| crystal | method | remark | result |
|---|---|---|---|
| substitutional Ni at a top-layer Al site of the Al-terminated θ-CuAl2(001) surface | rev-vdW-DF2 | this method missed its lab check on pure metals | substitution energy (Ni taken from ferromagnetic solid Ni, Al returned to solid Al) -0.05 eV; segregation energy (from the like site 4.7 Å deep, negative if this site is favored) -0.03 eV |
| rhenium film strained to the in-plane lattice constant of bare, tantalum-terminated θ-TaN(0001) | rev-vdW-DF2 | the same calculation in r2SCAN+rVV10 missed its lab check on wetting | energy per atom to add monolayer 1 from the unstrained bulk metal (negative if it wets) 0.28 eV; energy per atom to add monolayer 2 from the unstrained bulk metal -0.09 eV; energy per atom to add monolayer 3 from the unstrained bulk metal 0.29 eV; change in surface energy from the first monolayer, against the bulk metal 0.60 J/m²; binding energy per atom of the first monolayer against free atoms (positive if bound) 7.81 eV |